Formula  Space group  System  Functional  Ground-state q_Bader(Al) [e]  Defect-induced change in the Bader charge on aluminum [e]
α-Al₂O₃  R3̄c  complex of a C dopant on an O site and a Zr dopant on an Al site, charge -1, atom: Al with 1 C at 1.86 Å and 5 O at 1.88 to 2.06 Å, 1.9 Å from the defect  r2SCAN  2.46  -0.05